## OH/AlN(10-10) with Al–F capping on every top Al and N–H capping on every top N, molecular adsorption, coverage 1.08 nm⁻²
r2SCAN+rVV10 results
remark: a bond of the surface opens
shortest bond from adsorbate O to surface Al: 1.81 Å
largest change in O-H bond length on adsorption: -0.013 Å